compound  space group  theory  remark  ΔHf [eV per atom]
tetragonal Cs2IrCl4IBr  No. 107  GGA-PBEsol  -  -1.20
cubic Co7Si  No. 225  RPA@PBEsol  doubtful: it includes the strain energy of another functional's geometry  -0.11
rhombohedral Cr3Se4  No. 148  rSCAN  doubtful: it includes the strain energy of another functional's geometry  -0.40
CoGaGe  Pnma  BEEF-vdW  -  -0.13
cubic Ba3GeO  No. 221  GGA-PBEsol  -  -1.31
trigonal Sc2CuIn3  No. 156  PET-OMAD-S (machine-learned potential)  -  -0.36
tetragonal Ti3AuIn2  No. 123  GGA-PBEsol  -  -0.29
hexagonal Li3PdGa3Sn2  No. 189  r²SCAN  -  -0.39
tetragonal Mg4ZrNbFe2Rh8  No. 139  r²SCAN  doubtful: it includes the strain energy of another functional's geometry  -0.58
tetragonal BaSb5O8  No. 83  DFT-LDA  doubtful: it includes the strain energy of another functional's geometry  -1.55
rhombohedral Sc2MoS  No. 166  DFT-LDA  -  -0.74
orthorhombic Pb2HgSSe2  No. 36  r²SCAN  -  -0.47